First-principles data

Q: What does PET-OMat-S (machine-learned potential) give for monoclinic Cu5Co2Ni5 in C2/m?
A: The incompressibility is 177 GPa.

Task: estimate the PBEsol result for MgVN2 in P63/mmc (on the lattice of MgMoN2).
Answer: magnetic moment per atom 0.17 μB per atom

Q: What does HSE06 give for MgSc2Se2Te2 in C2 (on the lattice of MgAl2Se2Te2)?
A: The calculated lowest direct bandgap is 2.379 eV.

Q: What does r2SCAN+D3(BJ) give for trigonal TaW2SnS8 in P3m1?
A: The E_f is -0.80 eV/atom.

Q: What does PBEsol give for monoclinic Y2ZnSnN4 in Pm?
A: The isotropic shear modulus μ (Hill approximation) is 32.75 GPa, the E_Hill is 88.67 GPa, the Hill-averaged Poisson ratio is 0.354, the polycrystalline longitudinal elastic wave velocity v_l is 5.088 km s⁻¹, the transverse elastic wave velocity in the polycrystal is 2.421 km s⁻¹ and the Debye temperature (elastic) is 325.0 K.

Task: estimate the r²SCAN result for SrLaZn2Si2 in Pmma.
Answer: electronic DOS in a window of about ±0.4 eV centered on the Fermi energy 0.465 states/eV per atom

Q: What does MACE-MPA-0 (machine-learned potential) give for orthorhombic TaNbMo2 in Pmmm (under biaxial strain of -3% in the (010) plane) (remark: without LO-TO splitting)?
A: The top zone-centre optical mode is 250 cm-1.

Task: estimate the HSE06 result for trigonal Ga4Al2As3Sb3 in P3m1 (under biaxial strain of -1.5% in the (0001) plane).
Answer: calculated band-gap energy 0.46 eV

Q: What does HSE06 give for BaSrIr2Rh4In8 in P2/m?
A: The average volume per atom is 22.1 Å³/atom.

Q: What does PET-OMat-S (machine-learned potential) give for tetragonal SrCaFe2O4 in I4/mmm?
A: The incompressibility is 100 GPa.

Q: What does PBEsol give for trigonal BaYCu2Pb2 in P-3m1?
A: The average volume per atom is 25.4 Å³/atom.

Q: What does HSE06 give for tetragonal TiAuIn2 in P4/mmm?
A: The calculated band-gap energy is 0.00 eV.